Simulation summary

At the ωB97M-V//r2SCAN+rVV10 level, the ligand transfer F* + SiCl4 → Cl* + SiFCl3, which hands Cl to a top Zr atom (originally bonded to 6 F; already with 2 Cl in place of as many F) on β-ZrF₄ (100) surface (1.54 nm² slab cell) (remark: not checked against measurements; includes a rearrangement after desorption; other bonds change too) shows a ΔE_des of the gaseous product of -0.49 eV.